Simulation summary

crystal  space group  system  theory  remark  density of states within about 0.4 eV of the Fermi level [states/eV per atom]
rhombohedral Zn$_3$Ga$_5$  R$\bar{3}$m  -  DFT-LDA  doubtful  0.320
tetragonal PdNi$_2$Sn  P4/mmm  In$_\text{Sn}$, 25% In-doped  HSE12s  -  0.501